Calculated properties

When an In atom (in C2H6In; bonded to 2 C, and to 2 O of the surface) of the adsorbed product of the step O-H* + InMe3 → O-InMe2* + CH4 on hydroxylated m-HfO2(-111) with 2.3 terminal OH, 2.3 bridging OH and 2.3 H2O per nm² (coverage 0.76 per nm²) is calculated with r2SCAN+rVV10 (remark: the product may have lower forms), the minimum bond distance r_min(In–C) is 2.15 Å, the longest In-C bond distance is 2.16 Å, the smallest r(In–O) to a substrate atom is 2.14 Å, the maximum bond length r_max(In–O_surf) is 2.21 Å and the Δz above the uppermost heavy atom of the adsorbate-free surface is 1.2 Å. We ran r2SCAN+rVV10 on an In atom (in C2H6In; bonded to 2 C, and to O of the surface) of reacted InMe3 (split into C2H6In (on O) and C2H6 (with CH3 from the slab, with no bond to the surface)) on (101) facet of SiO2 in the α-cristobalite phase capped with 4.9 OCH3 per nm² (coverage 0.61 per nm²) (remark: other products may be lower) and found that its minimum bond distance r_min(In–C) is 2.15 Å, its longest In-C bond distance is 2.16 Å, its r(In_ads–O_surf) is 2.07 Å and its Δz above the uppermost heavy atom of the adsorbate-free surface is 0.3 Å.